DFT results

formula & case & functional & remark & result \\
\hline
a Si dangling bond (backed by two Ge and one O) near the interface of HfO2/SiO2 on Si0.75Ge0.25(001) strained to Si & 0.4 Å into the Si0.75Ge0.25 from interface 4, the lower (001) face of Si0.75Ge0.25 against SiO2, total charge 0, reaction: Si• + HCl → Si-Cl + H & HISS & one path at one site in one model; the released atom ends up bonded, not free; not checked against measurements & energy of the initial state relative to the neutral dangling bond alone and HCl in the gas -0.36 eV; energy of the transition state relative to the neutral dangling bond alone and HCl in the gas 0.64 eV; reaction energy from separated reactants to separated products 0.08 eV \\
Si dangling bond back-bonded to three O atoms near the interface of SiO$_{2}$ on the polar (0001) and (000-1) faces of 4H-SiC & 4.6 Å into the amorphous SiO2 from interface 1, the Si face, (0001), of 4H-SiC against SiO2, total charge 0, reaction: Si• + HCl → Si-Cl + H & HSE06 & one path at one site in one model; not checked against measurements & energy of the initial state relative to the neutral dangling bond alone and HCl in the gas 0.19 eV; energy of the final state relative to the neutral dangling bond alone and HCl in the gas 0.00 eV; reaction energy from separated reactants to separated products -0.09 eV \\
•Si≡O3 defect near the interface of SiO$_{2}$ on Si-strained Si$_{0.5}$Ge$_{0.5}$(001) & 3.6 Å into the amorphous SiO2 from interface 2, total charge 0, reaction: Si• + HCl → Si-Cl + H & r2SCAN & one path at one site in one model; an end point may not be fully relaxed; not checked against measurements & energy of the initial state relative to the neutral dangling bond alone and HCl in the gas -0.09 eV; energy of the transition state relative to the neutral dangling bond alone and HCl in the gas 0.27 eV; energy of the final state relative to the neutral dangling bond alone and HCl in the gas -0.46 eV; reaction energy from separated reactants to separated products -0.43 eV \\